First-principles data

compound, symmetry, functional, result
TaO(AsO4), P4/n, r²SCAN, formation energy from the elements -2.21 eV per atom
tetragonal Cl6 Ra2 Sr1, #139, r²SCAN, clamped-ion dielectric permittivity ε(∞) 2.77
tetragonal Co1 Ge2 Na2 Ni1, #115, r²SCAN, crystallographic density Dx 4.69 g cm⁻³; energy relative to competing phases 13 meV per atom; cohesive energy of the solid 3.39 eV per atom; density of states at the Fermi level 0.22 per eV per atom
tetragonal Au1 K4 Li5, #139, r²SCAN, net spin moment 0.00 μB per atom